Relaxed structures from a DFT study of O2 adsorbed on α-cristobalite SiO2(101) with 4.9 NH2 per nm²

They can include metastable forms and reference structures, such as a clean host or a free molecule. Learned potentials proposed many of the starting structures, and made any amorphous part.

A slab (H24N8O58Si32, net moment 2 μB), relaxed in r2SCAN+rVV10 with the first 40 atoms held:
122
Lattice="12.8567 0 0 -2.0524 12.6918 0 0 0 26" pbc="T T F"
H 7.08 2.814 5
H 3.353 5.987 5
H -0.375 9.16 5
H 8.755 12.333 5
H 1.73 0.184 5.474
H 10.859 3.357 5.474
H 7.132 6.53 5.474
H 3.405 9.703 5.474
O 5.86 1.102 6.332
O 2.133 4.275 6.332
O 11.262 7.448 6.332
O 7.535 10.621 6.332
Si 6.589 2.542 6.355
Si 2.862 5.715 6.355
Si -0.866 8.888 6.355
Si 8.264 12.061 6.355
Si 2.254 0.294 6.843
O 9.267 0.518 6.773
Si 11.383 3.467 6.843
O 5.539 3.691 6.773
Si 7.656 6.64 6.843
O 1.812 6.864 6.773
Si 3.929 9.813 6.843
O 10.941 10.037 6.773
O 0 2.816 6.898
O 9.129 5.989 6.898
O 5.402 9.162 6.898
O 1.675 12.335 6.898
Si 5.232 0.017 7.345
O 2.383 1.84 7.29
Si 1.505 3.19 7.345
O 11.512 5.013 7.29
Si 10.634 6.363 7.345
O 7.785 8.186 7.29
Si 6.907 9.536 7.345
O 4.058 11.358 7.29
O 7.806 2.577 7.414
O 4.078 5.75 7.414
O 0.351 8.923 7.414
O 9.48 12.096 7.414
Si 9.103 1.719 7.852
O 10.408 2.672 7.866
Si 5.376 4.892 7.851
O 6.681 5.846 7.865
Si 1.649 8.065 7.851
O 2.954 9.018 7.865
Si 10.778 11.238 7.852
O -0.774 12.191 7.865
O 5.266 0.652 8.825
O 1.538 3.827 8.824
O 10.668 7 8.824
O 6.942 10.175 8.823
O 8.899 1.153 9.352
O 5.172 4.326 9.352
O 1.444 7.502 9.352
O 10.574 10.673 9.353
Si 4.663 0.418 10.297
O 0.163 2.168 10.324
Si 0.935 3.59 10.296
O 9.292 5.347 10.328
Si 10.067 6.767 10.297
O 5.568 8.52 10.325
Si 6.34 9.942 10.295
O 1.836 11.689 10.326
O 3.638 1.617 10.641
O -0.095 4.783 10.643
O 9.041 7.965 10.642
O 5.313 11.139 10.639
Si 9.464 1.323 10.859
Si 5.737 4.496 10.859
Si 2.011 7.666 10.858
Si -1.718 10.841 10.86
O 10.938 0.68 10.981
O 7.212 3.854 10.981
O 3.487 7.029 10.975
O -0.244 10.201 10.984
O 9.573 2.875 11.302
O 5.846 6.048 11.302
O 2.113 9.217 11.31
O -1.611 12.392 11.307
O 5.861 0.443 11.381
Si 12.458 1.083 11.387
O 2.134 3.615 11.379
Si 8.732 4.257 11.387
O 11.267 6.791 11.379
Si 5.007 7.431 11.384
O 7.539 9.968 11.377
Si 1.277 10.603 11.39
Si 3.439 2.746 11.793
Si -0.287 5.916 11.793
Si 8.839 9.093 11.794
Si 5.114 12.266 11.794
O 8.472 0.532 11.869
O 4.745 3.704 11.868
O 1.026 6.864 11.864
O 10.149 10.048 11.871
N -0.185 1.747 12.946
N 8.946 4.918 12.947
N 5.219 8.092 12.944
N 1.498 11.272 12.946
H -0.372 2.739 13.069
H 8.761 5.911 13.07
H 5.033 9.084 13.067
H 1.312 12.264 13.068
N 3.186 2.004 13.308
N -0.54 5.181 13.312
N 8.579 8.348 13.306
N 4.863 11.521 13.308
H 2.211 1.906 13.571
H 11.342 5.084 13.578
H 7.599 8.239 13.551
H 3.889 11.426 13.574
H 12.311 1.229 13.733
H 8.582 4.401 13.734
H 4.853 7.574 13.73
H 1.153 10.754 13.74
O -0.478 8.651 13.83
H 3.752 2.294 14.09
H 0.027 5.476 14.091
H 9.122 8.656 14.097
H 5.433 11.807 14.089
O -1.307 9.083 14.592

A slab (H24N8O58Si32, net moment 2 μB), relaxed in r2SCAN+rVV10 with the first 40 atoms held:
122
Lattice="12.8567 0 0 -2.0524 12.6918 0 0 0 26" pbc="T T F"
H 7.08 2.814 5
H 3.353 5.987 5
H -0.375 9.16 5
H 8.755 12.333 5
H 1.73 0.184 5.474
H 10.859 3.357 5.474
H 7.132 6.53 5.474
H 3.405 9.703 5.474
O 5.86 1.102 6.332
O 2.133 4.275 6.332
O 11.262 7.448 6.332
O 7.535 10.621 6.332
Si 6.589 2.542 6.355
Si 2.862 5.715 6.355
Si -0.866 8.888 6.355
Si 8.264 12.061 6.355
Si 2.254 0.294 6.843
O 9.267 0.518 6.773
Si 11.383 3.467 6.843
O 5.539 3.691 6.773
Si 7.656 6.64 6.843
O 1.812 6.864 6.773
Si 3.929 9.813 6.843
O 10.941 10.037 6.773
O 0 2.816 6.898
O 9.129 5.989 6.898
O 5.402 9.162 6.898
O 1.675 12.335 6.898
Si 5.232 0.017 7.345
O 2.383 1.84 7.29
Si 1.505 3.19 7.345
O 11.512 5.013 7.29
Si 10.634 6.363 7.345
O 7.785 8.186 7.29
Si 6.907 9.536 7.345
O 4.058 11.358 7.29
O 7.806 2.577 7.414
O 4.078 5.75 7.414
O 0.351 8.923 7.414
O 9.48 12.096 7.414
Si 9.103 1.718 7.853
O 10.408 2.672 7.866
Si 5.376 4.892 7.852
O 6.681 5.845 7.865
Si 1.649 8.065 7.851
O 2.954 9.018 7.865
Si 10.778 11.239 7.851
O -0.773 12.191 7.865
O 5.267 0.657 8.822
O 1.539 3.827 8.824
O 10.666 7 8.824
O 6.942 10.173 8.824
O 8.899 1.153 9.354
O 5.172 4.327 9.352
O 1.446 7.499 9.352
O 10.574 10.674 9.351
Si 4.668 0.424 10.296
O 0.166 2.168 10.324
Si 0.938 3.59 10.297
O 9.295 5.338 10.326
Si 10.066 6.761 10.297
O 5.569 8.518 10.329
Si 6.342 9.939 10.298
O 1.846 11.693 10.327
O 3.641 1.619 10.641
O -0.088 4.787 10.643
O 9.035 7.954 10.646
O 5.316 11.135 10.642
Si 9.465 1.319 10.861
Si 5.738 4.495 10.859
Si 2.012 7.667 10.858
Si -1.714 10.838 10.857
O 10.941 0.681 10.98
O 7.212 3.852 10.979
O 3.487 7.026 10.979
O -0.236 10.202 10.971
O 9.571 2.87 11.309
O 5.848 6.047 11.304
O 2.122 9.219 11.302
O -1.612 12.388 11.311
O 5.871 0.452 11.374
Si 12.462 1.083 11.387
O 2.136 3.616 11.38
Si 8.732 4.253 11.387
O 11.266 6.788 11.379
Si 5.007 7.429 11.388
O 7.544 9.965 11.38
Si 1.282 10.603 11.383
Si 3.441 2.746 11.794
Si -0.286 5.918 11.793
Si 8.845 9.088 11.794
Si 5.114 12.264 11.794
O 8.479 0.522 11.875
O 4.747 3.704 11.87
O 1.021 6.875 11.868
O 10.16 10.033 11.863
N -0.176 1.752 12.943
N 8.945 4.916 12.947
N 5.219 8.091 12.948
N 1.492 11.263 12.945
H -0.361 2.745 13.064
H 8.753 5.907 13.072
H 5.029 9.082 13.072
H 1.303 12.255 13.069
N 3.188 2.003 13.309
N -0.538 5.178 13.31
N 8.589 8.359 13.314
N 4.843 11.519 13.304
H 3.861 11.411 13.542
H 2.213 1.907 13.573
H 11.344 5.08 13.574
H 7.616 8.264 13.583
H 12.326 1.236 13.736
H 8.586 4.395 13.735
H 4.858 7.571 13.735
H 1.127 10.743 13.73
O 8.689 11.841 13.82
H 3.756 2.288 14.09
H 0.028 5.468 14.091
H 9.162 8.643 14.093
H 5.381 11.823 14.1
O 7.801 11.922 14.631

A slab (H24N8O58Si32, net moment 2 μB), relaxed in r2SCAN+rVV10 with the first 40 atoms held:
122
Lattice="12.8567 0 0 -2.0524 12.6918 0 0 0 26" pbc="T T F"
H 7.08 2.814 5
H 3.353 5.987 5
H -0.375 9.16 5
H 8.755 12.333 5
H 1.73 0.184 5.474
H 10.859 3.357 5.474
H 7.132 6.53 5.474
H 3.405 9.703 5.474
O 5.86 1.102 6.332
O 2.133 4.275 6.332
O 11.262 7.448 6.332
O 7.535 10.621 6.332
Si 6.589 2.542 6.355
Si 2.862 5.715 6.355
Si -0.866 8.888 6.355
Si 8.264 12.061 6.355
Si 2.254 0.294 6.843
O 9.267 0.518 6.773
Si 11.383 3.467 6.843
O 5.539 3.691 6.773
Si 7.656 6.64 6.843
O 1.812 6.864 6.773
Si 3.929 9.813 6.843
O 10.941 10.037 6.773
O 0 2.816 6.898
O 9.129 5.989 6.898
O 5.402 9.162 6.898
O 1.675 12.335 6.898
Si 5.232 0.017 7.345
O 2.383 1.84 7.29
Si 1.505 3.19 7.345
O 11.512 5.013 7.29
Si 10.634 6.363 7.345
O 7.785 8.186 7.29
Si 6.907 9.536 7.345
O 4.058 11.358 7.29
O 7.806 2.577 7.414
O 4.078 5.75 7.414
O 0.351 8.923 7.414
O 9.48 12.096 7.414
Si 9.103 1.718 7.853
O 10.408 2.672 7.866
Si 5.376 4.892 7.851
O 6.681 5.845 7.865
Si 1.649 8.065 7.851
O 2.954 9.018 7.865
Si 10.778 11.239 7.851
O -0.773 12.191 7.865
O 5.266 0.657 8.822
O 1.54 3.829 8.823
O 10.67 6.999 8.824
O 6.943 10.172 8.825
O 8.897 1.153 9.354
O 5.171 4.327 9.352
O 1.444 7.501 9.352
O 10.572 10.677 9.353
Si 4.666 0.424 10.295
O 0.168 2.167 10.32
Si 0.937 3.591 10.295
O 9.293 5.339 10.323
Si 10.065 6.761 10.295
O 5.564 8.52 10.329
Si 6.341 9.939 10.298
O 1.843 11.693 10.328
O 3.639 1.62 10.64
O -0.091 4.786 10.642
O 9.035 7.956 10.636
O 5.316 11.138 10.642
Si 9.463 1.32 10.861
Si 5.736 4.497 10.859
Si 2.009 7.669 10.859
Si -1.718 10.841 10.859
O 10.94 0.684 10.979
O 7.209 3.854 10.981
O 3.483 7.029 10.98
O -0.241 10.205 10.973
O 9.567 2.871 11.308
O 5.844 6.049 11.303
O 2.116 9.221 11.305
O -1.617 12.39 11.316
O 5.868 0.453 11.374
Si 12.46 1.087 11.387
O 2.134 3.617 11.38
Si 8.73 4.256 11.387
O 11.262 6.787 11.38
Si 5.004 7.431 11.387
O 7.541 9.962 11.382
Si 1.278 10.605 11.385
Si 3.438 2.748 11.794
Si -0.289 5.918 11.793
Si 8.843 9.084 11.789
Si 5.112 12.266 11.794
O 8.478 0.523 11.875
O 4.745 3.706 11.87
O 1.017 6.876 11.867
O 10.155 10.034 11.864
N -0.18 1.765 12.939
N 8.945 4.92 12.945
N 5.217 8.093 12.947
N 1.486 11.268 12.945
H -0.35 2.762 13.05
H 8.76 5.913 13.066
H 5.026 9.085 13.07
H 1.297 12.26 13.066
N 3.185 2.004 13.308
N -0.54 5.177 13.309
N 8.593 8.343 13.306
N 4.836 11.523 13.304
H 3.856 11.427 13.548
H 2.21 1.908 13.571
H 11.342 5.077 13.572
H 7.62 8.257 13.579
H 12.307 1.264 13.733
H 8.582 4.404 13.733
H 4.856 7.574 13.735
H 1.118 10.75 13.731
O 8.726 11.944 13.827
H 3.751 2.292 14.09
H 0.023 5.473 14.091
H 9.17 8.623 14.084
H 5.388 11.808 14.098
O 7.839 11.484 14.503

A slab (H24N8O58Si32, net moment 2 μB), relaxed in r2SCAN+rVV10 with the first 40 atoms held:
122
Lattice="12.8567 0 0 -2.0524 12.6918 0 0 0 26" pbc="T T F"
H 7.08 2.814 5
H 3.353 5.987 5
H -0.375 9.16 5
H 8.755 12.333 5
H 1.73 0.184 5.474
H 10.859 3.357 5.474
H 7.132 6.53 5.474
H 3.405 9.703 5.474
O 5.86 1.102 6.332
O 2.133 4.275 6.332
O 11.262 7.448 6.332
O 7.535 10.621 6.332
Si 6.589 2.542 6.355
Si 2.862 5.715 6.355
Si -0.866 8.888 6.355
Si 8.264 12.061 6.355
Si 2.254 0.294 6.843
O 9.267 0.518 6.773
Si 11.383 3.467 6.843
O 5.539 3.691 6.773
Si 7.656 6.64 6.843
O 1.812 6.864 6.773
Si 3.929 9.813 6.843
O 10.941 10.037 6.773
O 0 2.816 6.898
O 9.129 5.989 6.898
O 5.402 9.162 6.898
O 1.675 12.335 6.898
Si 5.232 0.017 7.345
O 2.383 1.84 7.29
Si 1.505 3.19 7.345
O 11.512 5.013 7.29
Si 10.634 6.363 7.345
O 7.785 8.186 7.29
Si 6.907 9.536 7.345
O 4.058 11.358 7.29
O 7.806 2.577 7.414
O 4.078 5.75 7.414
O 0.351 8.923 7.414
O 9.48 12.096 7.414
Si 9.103 1.719 7.851
O 10.408 2.672 7.866
Si 5.376 4.892 7.851
O 6.681 5.845 7.865
Si 1.649 8.066 7.851
O 2.954 9.018 7.865
Si 10.777 11.238 7.851
O -0.774 12.191 7.865
O 5.266 0.65 8.826
O 1.537 3.828 8.824
O 10.669 7 8.824
O 6.94 10.173 8.825
O 8.899 1.152 9.351
O 5.172 4.325 9.351
O 1.446 7.504 9.353
O 10.572 10.671 9.351
Si 4.665 0.414 10.299
O 0.165 2.164 10.321
Si 0.935 3.587 10.295
O 9.289 5.346 10.323
Si 10.065 6.765 10.296
O 5.564 8.519 10.328
Si 6.339 9.939 10.298
O 1.844 11.681 10.33
O 3.637 1.61 10.643
O -0.098 4.777 10.643
O 9.041 7.963 10.64
O 5.316 11.137 10.645
Si 9.465 1.322 10.857
Si 5.737 4.493 10.858
Si 2.009 7.667 10.861
Si -1.719 10.838 10.858
O 10.939 0.678 10.979
O 7.211 3.851 10.98
O 3.485 7.029 10.982
O -0.246 10.194 10.976
O 9.575 2.874 11.299
O 5.845 6.045 11.301
O 2.108 9.215 11.323
O -1.609 12.389 11.303
O 5.861 0.44 11.385
Si 12.46 1.08 11.384
O 2.134 3.613 11.378
Si 8.732 4.256 11.384
O 11.264 6.786 11.379
Si 5.007 7.428 11.387
O 7.538 9.962 11.381
Si 1.27 10.601 11.393
Si 3.438 2.743 11.792
Si -0.291 5.911 11.792
Si 8.841 9.09 11.794
Si 5.116 12.266 11.798
O 8.475 0.533 11.869
O 4.745 3.7 11.867
O 1.02 6.861 11.86
O 10.148 10.047 11.87
N -0.181 1.744 12.943
N 8.947 4.917 12.944
N 5.226 8.085 12.949
N 1.464 11.28 12.949
H 1.305 12.281 13.046
H -0.367 2.736 13.066
H 8.762 5.909 13.067
H 5.015 9.071 13.079
N 3.186 2.004 13.309
N -0.541 5.178 13.312
N 8.588 8.348 13.309
N 4.866 11.531 13.316
H 2.21 1.907 13.572
H 11.342 5.077 13.576
H 7.613 8.252 13.573
H 3.896 11.447 13.598
H 12.313 1.227 13.73
H 8.583 4.399 13.731
H 4.876 7.553 13.733
H 1.05 10.795 13.731
H 3.75 2.297 14.091
H 0.022 5.481 14.091
H 9.155 8.636 14.091
H 5.454 11.799 14.089
O 2.18 8.157 14.521
O 0.997 8.379 14.592

A slab (H24N8O58Si32), relaxed in r2SCAN+rVV10 with the first 40 atoms held:
122
Lattice="12.8567 0 0 -2.0524 12.6918 0 0 0 26" pbc="T T F"
H 7.08 2.814 5
H 3.353 5.987 5
H -0.375 9.16 5
H 8.755 12.333 5
H 1.73 0.184 5.474
H 10.859 3.357 5.474
H 7.132 6.53 5.474
H 3.405 9.703 5.474
O 5.86 1.102 6.332
O 2.133 4.275 6.332
O 11.262 7.448 6.332
O 7.535 10.621 6.332
Si 6.589 2.542 6.355
Si 2.862 5.715 6.355
Si -0.866 8.888 6.355
Si 8.264 12.061 6.355
Si 2.254 0.294 6.843
O 9.267 0.518 6.773
Si 11.383 3.467 6.843
O 5.539 3.691 6.773
Si 7.656 6.64 6.843
O 1.812 6.864 6.773
Si 3.929 9.813 6.843
O 10.941 10.037 6.773
O 0 2.816 6.898
O 9.129 5.989 6.898
O 5.402 9.162 6.898
O 1.675 12.335 6.898
Si 5.232 0.017 7.345
O 2.383 1.84 7.29
Si 1.505 3.19 7.345
O 11.512 5.013 7.29
Si 10.634 6.363 7.345
O 7.785 8.186 7.29
Si 6.907 9.536 7.345
O 4.058 11.358 7.29
O 7.806 2.577 7.414
O 4.078 5.75 7.414
O 0.351 8.923 7.414
O 9.48 12.096 7.414
Si 9.105 1.721 7.849
Si 5.377 4.893 7.847
Si 1.648 8.067 7.847
O 10.407 2.675 7.865
O 6.679 5.849 7.866
O 2.955 9.017 7.866
Si 10.779 11.237 7.851
O -0.772 12.19 7.864
O 5.286 0.653 8.817
O 1.542 3.818 8.834
O 10.662 6.983 8.831
O 6.914 10.166 8.835
O 5.188 4.311 9.343
O 1.425 7.505 9.342
O 10.583 10.657 9.345
O 8.905 1.159 9.352
Si 4.647 0.42 10.27
O 0.145 2.144 10.273
Si 0.928 3.56 10.308
O 9.227 5.366 10.337
Si 10.054 6.761 10.304
Si 6.342 9.926 10.322
O 1.865 11.671 10.315
O 5.562 8.51 10.358
O 3.609 1.611 10.568
O 9.055 7.984 10.639
O -0.079 4.765 10.681
O 5.314 11.113 10.722
Si 2.002 7.655 10.842
Si -1.693 10.839 10.845
Si 9.475 1.343 10.856
Si 5.717 4.469 10.858
O 3.477 7.002 10.923
O 10.939 0.699 10.998
O 7.188 3.817 11.046
O -0.222 10.185 10.969
O -1.562 12.398 11.244
O 9.577 2.896 11.299
O 5.837 6.021 11.304
O 2.142 9.205 11.302
O 5.85 0.484 11.356
Si 12.474 1.065 11.376
O 2.107 3.554 11.423
Si 8.716 4.264 11.406
O 11.245 6.757 11.39
Si 4.983 7.393 11.375
O 7.546 9.96 11.397
Si 1.296 10.588 11.38
Si 3.416 2.671 11.797
O 4.714 3.668 11.844
Si -0.294 5.913 11.82
O 1.017 6.871 11.849
Si 8.866 9.104 11.801
Si 5.099 12.313 11.79
O 8.456 0.573 11.858
O 10.168 10.065 11.863
N 1.515 11.261 12.937
N -0.241 1.619 12.976
N 8.936 4.917 12.963
N 5.144 8.009 12.966
H 8.771 5.91 13.106
H 4.716 8.913 13.126
H 1.299 12.25 13.052
O 3.269 1.848 13.175
H 12.206 2.521 13.185
H 6.19 2.571 13.161
N 8.62 8.364 13.316
H 0.687 1.572 13.383
N -0.573 5.339 13.383
N 4.733 11.837 13.395
H 3.821 11.396 13.501
H 11.349 5.04 13.621
H 7.659 8.295 13.625
H 4.88 7.385 13.717
H 1.133 10.747 13.719
H 8.658 4.389 13.777
N 5.783 1.985 13.899
H 0.145 4.917 13.947
H 6.08 0.993 13.952
H 5.439 11.386 13.959
H 9.245 8.577 14.077
O 4.667 2.32 14.326

A slab (H24N8O58Si32, net moment 2 μB), relaxed in r2SCAN+rVV10 with the first 40 atoms held:
122
Lattice="12.8567 0 0 -2.0524 12.6918 0 0 0 26" pbc="T T F"
H 7.08 2.814 5
H 3.353 5.987 5
H -0.375 9.16 5
H 8.755 12.333 5
H 1.73 0.184 5.474
H 10.859 3.357 5.474
H 7.132 6.53 5.474
H 3.405 9.703 5.474
O 5.86 1.102 6.332
O 2.133 4.275 6.332
O 11.262 7.448 6.332
O 7.535 10.621 6.332
Si 6.589 2.542 6.355
Si 2.862 5.715 6.355
Si -0.866 8.888 6.355
Si 8.264 12.061 6.355
Si 2.254 0.294 6.843
O 9.267 0.518 6.773
Si 11.383 3.467 6.843
O 5.539 3.691 6.773
Si 7.656 6.64 6.843
O 1.812 6.864 6.773
Si 3.929 9.813 6.843
O 10.941 10.037 6.773
O 0 2.816 6.898
O 9.129 5.989 6.898
O 5.402 9.162 6.898
O 1.675 12.335 6.898
Si 5.232 0.017 7.345
O 2.383 1.84 7.29
Si 1.505 3.19 7.345
O 11.512 5.013 7.29
Si 10.634 6.363 7.345
O 7.785 8.186 7.29
Si 6.907 9.536 7.345
O 4.058 11.358 7.29
O 7.806 2.577 7.414
O 4.078 5.75 7.414
O 0.351 8.923 7.414
O 9.48 12.096 7.414
Si 9.103 1.719 7.852
O 10.408 2.672 7.866
Si 5.376 4.892 7.851
O 6.681 5.845 7.866
Si 1.649 8.066 7.852
O 2.954 9.019 7.865
Si 10.777 11.238 7.851
O -0.774 12.191 7.865
O 5.268 0.654 8.824
O 1.537 3.827 8.824
O 10.668 6.999 8.825
O 6.941 10.173 8.824
O 5.171 4.323 9.35
O 8.899 1.153 9.352
O 1.45 7.505 9.355
O 10.57 10.672 9.351
Si 4.663 0.419 10.295
O 0.158 2.173 10.326
Si 0.934 3.592 10.297
O 9.287 5.346 10.326
Si 10.063 6.766 10.297
O 5.559 8.521 10.325
Si 6.337 9.94 10.297
O 1.837 11.69 10.322
O 3.638 1.617 10.639
O -0.092 4.79 10.642
O 9.039 7.965 10.639
O 5.314 11.14 10.639
Si 9.462 1.322 10.86
Si 5.736 4.493 10.856
Si 2.009 7.674 10.864
Si -1.721 10.841 10.857
O 10.936 0.679 10.983
O 7.21 3.85 10.98
O 3.483 7.035 10.994
O -0.247 10.198 10.976
O 9.571 2.874 11.302
O 5.845 6.046 11.296
O 2.113 9.226 11.314
O -1.611 12.393 11.301
O 5.858 0.442 11.383
Si 12.456 1.084 11.386
O 2.132 3.615 11.38
Si 8.729 4.256 11.386
O 11.26 6.788 11.382
Si 5.009 7.43 11.387
O 7.535 9.963 11.381
Si 1.27 10.609 11.385
Si 3.438 2.746 11.792
Si -0.291 5.92 11.794
Si 8.84 9.092 11.793
Si 5.111 12.265 11.795
O 8.469 0.532 11.871
O 4.744 3.704 11.868
O 1.015 6.878 11.866
O 10.146 10.051 11.869
N -0.185 1.745 12.946
N 8.943 4.917 12.946
N 5.245 8.083 12.947
N 1.467 11.289 12.941
H 1.305 12.289 13.037
H -0.37 2.737 13.069
H 8.759 5.91 13.069
H 5.041 9.07 13.086
N 3.185 2.003 13.307
N -0.538 5.181 13.311
N 8.59 8.349 13.308
N 4.857 11.52 13.309
H 2.211 1.908 13.574
H 11.345 5.083 13.579
H 7.615 8.25 13.571
H 3.884 11.42 13.578
H 12.307 1.228 13.733
H 8.58 4.4 13.733
H 4.916 7.55 13.739
H 1.052 10.804 13.723
H 3.757 2.284 14.088
H 0.031 5.473 14.09
H 9.156 8.638 14.09
H 5.43 11.794 14.09
O 1.904 8.364 14.468
O 2.842 8.957 14.942
